Simulation summary

NaCl-type CaSe | LDA | shear modulus (Hill average): 37.94 GPa | Young's modulus (Hill average): 93.33 GPa | elastic constant C11: 133.5 GPa | elastic constant C12: 19.65 GPa | elastic constant C44: 28.75 GPa | highest zone-centre vibration of the computed cell: 210.0 cm⁻¹
tetragonal Cd2CsP2Rb (P4mm, #99) | PET-MAD-S 1.6 (machine-learned potential) | shear modulus (Hill average): 15.80 GPa | Young's modulus (Hill average): 38.92 GPa | elastic constant C11: 58.63 GPa | elastic constant C12: 10.13 GPa | elastic constant C13: 14.51 GPa | elastic constant C33: 30.11 GPa
monoclinic As2BiScSe4Te2 (Cm, #8) | PET-OMAD-S+D3(BJ) (machine-learned potential) | shear modulus (Hill average): 25.69 GPa | Young's modulus (Hill average): 65.39 GPa | highest zone-centre vibration of the computed cell: 266.0 cm⁻¹ | energy of mixing from ScAs3Se4Te2 and ScBi3Se4Te2 in the Cm structure: -0.234 meV/atom | Poisson's ratio (Hill average): 0.272
Cs2Na2SeIBr (I4mm) | GGA-PBEsol | shear modulus (Hill average): 3.98 GPa | Young's modulus (Hill average): 10.20 GPa | elastic constant C11: 26.02 GPa | elastic constant C12: 6.56 GPa | elastic constant C13: 5.06 GPa
trigonal CsIO6Pb (P312, #149) | GGA-PBEsol | shear modulus (Hill average): 17.41 GPa | Young's modulus (Hill average): 45.98 GPa | elastic constant C11: 111.6 GPa | elastic constant C12: 65.86 GPa | elastic constant C13: 15.95 GPa
orthorhombic Cl3HRb4 (Cmmm, #65) | GGA-PBEsol | shear modulus (Hill average): 8.19 GPa | Young's modulus (Hill average): 20.82 GPa | Poisson's ratio (Hill average): 0.271 | longitudinal speed of sound in a polycrystal: 3.052 km/s | transverse speed of sound in a polycrystal: 1.711 km/s
cubic CHf3N3Ti (Pm-3m, #221) | SevenNet-l3i5 (machine-learned potential) | shear modulus (Hill average): 144.9 GPa | Young's modulus (Hill average): 369.7 GPa | elastic constant C11: 524.6 GPa | elastic constant C12: 149.1 GPa | elastic constant C44: 121.8 GPa | Poisson's ratio (Hill average): 0.275
ZnTaPt2 (Pmm2) | PET-OMAD-S (machine-learned potential) | shear modulus (Hill average): 72.05 GPa | Young's modulus (Hill average): 194.4 GPa | Poisson's ratio (Hill average): 0.349 | longitudinal speed of sound in a polycrystal: 4.234 km/s | transverse speed of sound in a polycrystal: 2.038 km/s | elastic Debye temperature: 275.2 K
tetragonal O5Sc2Si (I41/amd, #141) | PET-MAD-S 1.6 (machine-learned potential) | shear modulus (Hill average): 92.53 GPa | Young's modulus (Hill average): 235.7 GPa | elastic constant C11: 350.1 GPa | elastic constant C12: 123.5 GPa | elastic constant C13: 110.2 GPa | elastic constant C33: 218.2 GPa
monoclinic BeMn3S4 (Cm, #8) | GGA-PBEsol | shear modulus (Hill average): 20.29 GPa | Young's modulus (Hill average): 54.69 GPa | highest zone-centre vibration of the computed cell: 545.6 cm⁻¹ | largest spin moment on one atom: 3.752 μB | Poisson's ratio (Hill average): 0.348 | longitudinal speed of sound in a polycrystal: 4.960 km/s
orthorhombic AgAuTi4 (Cmmm, #65) | EAM (force field) (remark: doubtful: it relaxed to a cell whose proportions differ from the given one's by over 8%) | shear modulus (Hill average): 29.22 GPa | Young's modulus (Hill average): 80.17 GPa | Poisson's ratio (Hill average): 0.372 | longitudinal speed of sound in a polycrystal: 4.322 km/s | transverse speed of sound in a polycrystal: 1.952 km/s | elastic Debye temperature: 250.4 K
rhombohedral Cd4HgSeTe4 (R3m, #160) | GGA-PBEsol | shear modulus (Hill average): 14.11 GPa | Young's modulus (Hill average): 38.16 GPa | elastic constant C11: 65.81 GPa | elastic constant C12: 33.54 GPa | elastic constant C13: 29.53 GPa | elastic constant C33: 69.69 GPa
trigonal Hg6S5Se (P31m, #157) | GGA-PBEsol | shear modulus (Hill average): 15.26 GPa | Young's modulus (Hill average): 42.10 GPa | elastic constant C11: 79.98 GPa | elastic constant C12: 51.27 GPa | elastic constant C13: 42.61 GPa | elastic constant C33: 91.00 GPa
MgLu3N (Pm-3m) | MACE-MPA-0 (machine-learned potential) | shear modulus (Hill average): 45.19 GPa | Young's modulus (Hill average): 116.4 GPa | elastic constant C11: 132.5 GPa | elastic constant C12: 70.98 GPa | elastic constant C44: 58.46 GPa | Poisson's ratio (Hill average): 0.288
orthorhombic Hg4Se4TeZn (Imm2, #44) | Stillinger-Weber (force field) | shear modulus (Hill average): 19.43 GPa | Young's modulus (Hill average): 51.89 GPa | Poisson's ratio (Hill average): 0.336 | longitudinal speed of sound in a polycrystal: 3.184 km/s | transverse speed of sound in a polycrystal: 1.583 km/s | elastic Debye temperature: 174.0 K
TiMnRhGe (F-43m) | LDA | shear modulus (Hill average): 110.4 GPa | Young's modulus (Hill average): 287.7 GPa | elastic constant C11: 400.7 GPa | elastic constant C12: 164.8 GPa | elastic constant C44: 105.6 GPa | Poisson's ratio (Hill average): 0.303